At the the study of adsorption in BEEF-vdW (on RPBE's structures) level, the (10-10) surface of hexagonal PbPt4Sb3 in P6_3/mmc, hexagonal (slab: large) shows a BEEF-vdW ensemble spread of the H* binding energy of 0.12 eV.

According to the study of adsorption in BEEF-vdW (on RPBE's structures), the (001) surface of orthorhombic Ga2InTi3 in Pmma, orthorhombic (slab: large) has a BEEF-vdW ensemble spread of the H* binding energy of 0.13 eV, a BEEF-vdW ensemble spread of the N* binding energy of 0.38 eV and a σ_BEEF-vdW(ΔE_ads(H) − ΔE_ads(N)) of 0.27 eV.